Simulation summary

Calculations on Gd-doped wurtzite AlN with Gd on 16.7% of cation sites (no applied stress, one quasirandom Al₄₀Gd₈N₄₈ supercell, single-domain homogeneous reversal by way of the h-BN-type structure) with HSE06 on r²SCAN+rVV10 geometries (remark: not checked against measurements) yield an energy barrier for polarization reversal of 260.8 meV per formula unit.

Calculations on wurtzite Al0.75Sc0.25N with B on 8.33% of the cation sites ((0001) film at -1% biaxial strain, one quasi-random Al32Sc12B4N48 cell, lowest unconstrained path found for polarization reversal in 48 formula units) with LDA (remark: not checked against measurements) yield an energy barrier for polarization reversal of 51.0 meV per formula unit.